Simulation summary

Q: What does r²SCAN give for orthorhombic Hf3NbIn2 (Cmmm)?
A: The Hf-5d N(E_F) per eV per Hf atom is 0.83, the Nb-4d N(E_F) per eV per Nb atom is 0.91, the In-5s N(E_F) per eV per In atom is 0.012 and the In-5p N(E_F) per eV per In atom is 0.26.

Task: estimate the r2SCAN+rVV10 result for orthorhombic Ba2In3Bi4 (Cmce).
Answer: Ba-5d N(E_F) per eV per Ba atom 0.30, In-5s N(E_F) per eV per In atom 0.22, In-5p N(E_F) per eV per In atom 0.23, Bi-6s N(E_F) per eV per Bi atom 0.046 and Bi-6p N(E_F) per eV per Bi atom 0.38

Task: estimate the r²SCAN result for rhombohedral Ba2MgAu6Al (R-3m).
Answer: Ba-5d N(E_F) per eV per Ba atom 0.61, Au-5d N(E_F) per eV per Au atom 0.056 and Al-3p N(E_F) per eV per Al atom 0.40

Q: What does r²SCAN give for hexagonal LaCo3Ge2 (P63/mmc)?
A: The La-5d N(E_F) per eV per La atom is 0.57, the La-4f N(E_F) per eV per La atom is 0.081, the Co-3d N(E_F) per eV per Co atom is 1.36, the Ge-4s N(E_F) per eV per Ge atom is 0.022 and the Ge-4p N(E_F) per eV per Ge atom is 0.25.

Task: estimate the r²SCAN result for tetragonal Cu5ZnAl2 (I4/mmm).
Answer: Cu-3d N(E_F) per eV per Cu atom 0.076, Zn-3d N(E_F) per eV per Zn atom 0.008 and Al-3p N(E_F) per eV per Al atom 0.29

Task: estimate the r²SCAN result for monoclinic Pd2OF3 (Pm).
Answer: Pd-4d N(E_F) per eV per Pd atom 0.16, O-2p N(E_F) per eV per O atom 0.17 and F-2p N(E_F) per eV per F atom 0.026

Q: What does r²SCAN give for tetragonal Mg5AgIn (P4/mmm)?
A: The Ag-4d N(E_F) per eV per Ag atom is 0.019, the In-5s N(E_F) per eV per In atom is 0.062 and the In-5p N(E_F) per eV per In atom is 0.59.

Q: What does r²SCAN give for monoclinic Ba2PtAu (P21/m)?
A: The Ba-5d N(E_F) per eV per Ba atom is 0.69, the Pt-5d N(E_F) per eV per Pt atom is 0.11 and the Au-5d N(E_F) per eV per Au atom is 0.032.